Computed values

PbMg2Se2Te (P3m1) | rMS-RPBEl | calculated direct gap Eg,dir: 1.633 eV
SnPtSSe3 (No. 6) | rVV10 | formation enthalpy: -0.4 eV atom⁻¹